Calculated properties

Formula, System, Theory, Remark, Binding energy per adsorbed H₂O relative to the pristine film (negative for favorable binding) [eV]
free-standing rhombohedral (R3) HfO₂(111) slab with 5 cation layers, "indexed on a 5.1 × 5.1 × 5.1 Å cell, with 4 H2O taken up on each face per 44 Å² cell, faces named by its polarization as cut", LDA on r²SCAN+rVV10 geometries, "the same calculation in r2SCAN+rVV10 missed its lab check; the film left that phase as it relaxed, and what it became depends on the search; rough, as the bare film leaves this phase", -1.437
"slab model of the tetragonal Hf₀.₅Zr₀.₅O₂ (100) surface (P42/nmc, free-standing, 8 cation layers)", "orientation given in the axes of a 3.6 × 3.6 × 5.2 Å cell, Hf planes alternating with Zr planes, 4 H₂O per surface, in-plane cell area 37 Å²", LDA on r²SCAN+rVV10 geometries, "the same calculation in r2SCAN+rVV10 missed its lab check; rough, as the bare film leaves this phase", -1.395
"substrate-free ZrO₂ film with a thickness of 8 cation layers, cut parallel to the (101) plane of the polar Pca21 crystal", "c-axis polarization, 4 H₂O added to each side of the slab, in-plane cell area 37 Å²", LDA on r²SCAN+rVV10 geometries, the same calculation in r2SCAN+rVV10 missed its lab check; includes the effect of the field from its faces' net charge; it may have no barrier to the lower form; only metastable, -1.636